Simulation summary

We ran HSE06 on the complex formed by interstitial F and interstitial F in α-quartz SiO2 (P3_221) (charge -1, spin 1/2, about C1 symmetry, nucleus: O with 2 Si at 1.61 to 1.62 Å, 2.61 Å from the atom with the most spin) (remark: this charge is never the stable one; HSE06, which gave the structure, may spread the hole too far) and found that its ¹⁷O principal hyperfine coupling constant (smallest in magnitude) is -5.67 MHz, its intermediate-magnitude principal value of the ¹⁷O hyperfine tensor is -5.85 MHz, its ¹⁷O principal hyperfine coupling constant (largest in magnitude) is -19.0 MHz and its core contribution to the ¹⁷O Fermi contact term is 3.30 MHz.

We ran HSE06 on interstitial Mo in baddeleyite-type HfO2 (charge -1, spin 1/2, about C1 symmetry, nucleus: O with 3 Hf at 2.12 to 2.14 Å and 1 Mo at 2.14 Å, 2.14 Å from the atom with the most spin) and found that its ¹⁷O principal hyperfine coupling constant (smallest in magnitude) is -1.22 MHz, its intermediate-magnitude principal value of the ¹⁷O hyperfine tensor is 2.81 MHz, its ¹⁷O principal hyperfine coupling constant (largest in magnitude) is -17.5 MHz and its core contribution to the ¹⁷O Fermi contact term is 2.89 MHz.

We ran HSE06 on Al-site C in sapphire (Al2O3) (charge +3, spin 1, about C1 symmetry, nucleus: O with 4 Al at 1.87 to 2.06 Å, 2.44 Å from the atom with the most spin) and found that its ¹⁷O principal hyperfine coupling constant (smallest in magnitude) is 2.46 MHz, its intermediate-magnitude principal value of the ¹⁷O hyperfine tensor is 2.51 MHz, its ¹⁷O principal hyperfine coupling constant (largest in magnitude) is -39.8 MHz and its core contribution to the ¹⁷O Fermi contact term is 11.7 MHz.